DFT results

* manganese selenate (MnSeO4) (Pnma, No. 62), at a temperature of 300 K: r2SCAN+U ω at 50% κph accumulation 57 cm⁻¹, ω at 90% κph accumulation 209 cm⁻¹
* Ca2BiH (P4/nmm, No. 129), at a temperature of 300 K: DFT-r2SCAN ω at 50% κph accumulation 49 cm⁻¹, ω at 90% κph accumulation 184 cm⁻¹
* YBiFe2O6 (R3, No. 146), at a temperature of 300 K: r2SCAN+U ω at 50% κph accumulation 48 cm⁻¹, ω at 90% κph accumulation 172 cm⁻¹
* Sr2SnO2S2 (C2/m), at 300 K: DFT-r2SCAN ω at 50% κph accumulation 51 cm⁻¹, ω at 90% κph accumulation 177 cm⁻¹